With optB88-vdW//rev-vdW-DF2, we obtain for BCl on Mo(111) (remark: the same calculation in rev-vdW-DF2 missed its lab check; some starts fell apart, so it may be short-lived) a formation energy E_f with respect to gaseous BH₃, HCl and H₂ of -2.42 eV.

With r²SCAN+rVV10//rev-vdW-DF2, we obtain for CCHCCHC on Ru(10-11) (remark: the same calculation in rev-vdW-DF2 missed its lab check) an E_f (vs. CH₄(g), H₂(g)) of 5.09 eV.

Calculations on CH3CH2CHC adsorbed on Ir(211) with r²SCAN+rVV10//rev-vdW-DF2 (remark: the same calculation in rev-vdW-DF2 missed its lab check) yield an E_f (vs. CH₄(g), H₂(g)) of 2.44 eV.

Calculations on interstitial O in a-InGaZnO₄ at a reduced density of 5.24 g/cm³ (site of a peroxide dumbbell at defect charge 0, one O lying 1.89 Å from Ga and 2.11 Å from Zn, its partner 1.93 Å from Ga and 2.18 Å from Zn, Fermi level at EC, half of one O₂ molecule as reference) with HISS (remark: a learned potential made the glass; not checked against measurements, and a related check on crystals missed; a single hole may be bound too weakly; one site in one model; a lower form of another sort isn't counted) yield a formation energy of the defect in the -1 charge state of 0.04 eV.

With rev-vdW-DF2, we obtain for Rh(CF3C(O)CC(CF3)O)(CO)2 adsorbed on Rh(211) (remark: this method missed its lab check) a formation energy with Rh(s), CH₄(g), H₂O(g), HF(g) and H₂(g) as reference species of 10.60 eV.